Simulation summary

We ran DFT-LDA on MnRu₃B₂C₂ (space group P6̄m2, no. 187) (remark: doubtful) and found that its net magnetic moment μ is 0.02 Bohr magnetons per atom.
We ran DFT (r2SCAN) on TiAg (space group Pm-3m) (on the lattice of MgAg) and found that its net magnetic moment μ is 0.58 Bohr magnetons per atom.
We ran DFT (PBEsol) on RuCo₃Si₄ (space group R3, no. 146) (ε = -4.5% along [11̄00], all other strain components zero) and found that its net magnetic moment μ is 0.09 Bohr magnetons per atom.
When KDyS₂ (space group R3̄m, no. 166) is calculated with DFT-LDA, the net magnetic moment μ is 1.25 Bohr magnetons per atom.